Computed values

Zn/Zr co-substituted AlN in the layered hexagonal phase, kept flat, with cation-site fractions of 16.7% and 16.7%, respectively (+2% biaxial strain relative to the wurtzite phase's (0001) plane, one Al32Zn8Zr8N48 SQS cell) was studied in r2SCAN+rVV10, where its ECN of N equals 3.7 and its mean bond length around N equals 1.926 Å.